First-principles data

crystal & symmetry & method & remark & enthalpy of mixing ΔH$_{mix}$ from the Imm2 end members Ge$_3$Si$_3$N$_8$ and Hf$_3$Si$_3$N$_8$ [meV per atom] \\
\hline
Hf$_2$GeSi$_3$N$_8$ & Cm & DFT-PBEsol & doubtful: it includes the strain energy of another functional's geometry & 74.13 \\